[optB88-vdW//rev-vdW-DF2] the reaction CH2CCH* → CHCCH* + H* on Al/Ru-terminated RuAl(110) (remark: the same calculation in rev-vdW-DF2 missed its lab check): activation barrier from the adsorbed reactant = 0.80 eV
[B3LYP-D4/C-PCM] the aqueous oxidation of the Ge-H bond of GeH(GeH3)2-H (a cluster model of germanium) by Br2, 3 further explicit waters, etchant at 1 mol/L, one-step oxidation (remark: this method missed its lab check; rough, as its top isn't a saddle; ωB97M-V's barriers for Ge and SiGe are far above those from measured etch rates): Gibbs energy rise at 25 °C (between the two points that set ωB97M-V's barrier) = 40.8 kJ/mol
[DD-PBE0 on HSE06 geometries] monoclinic zirconium oxide, O monovacancy complexed with a Ti atom occupying a Zr lattice site, charge 0, spin 1, on the O site with 3 Zr at a mean 2.09 Å, about C1 symmetry, nucleus: Zr with 6 O at 2.03 to 2.26 Å, 3.39 Å from the atom with the most spin (remark: hardly checked against measurements for such a metal; the isotropic part lacks core polarization): axial ⁹¹Zr hyperfine coupling b (A∥ = a + 2b) = -4.88 MHz
[r²SCAN] H/TiN(100) at a coverage of 11.2 atoms/nm² on the initially bare surface, recoil ejection of NH3 from the surface, center-of-mass impulse on NH₃ along the outward normal, with its N atom 0.49 Å below the highest atom and 1 N-Ti bond to the substrate, cell area 0.71 nm², T = 0 K: length of its N-Ti bond to the surface (before the kick) = 2.26 Å, mean N-H bond length within the group (before the kick) = 1.03 Å, total Bader charge of the group (before the kick) = 0.00 e, Bader charge of the kicked N (before the kick) = -1.34 e, mean Bader charge of the Ti bonded to it (before the kick) = 1.73 e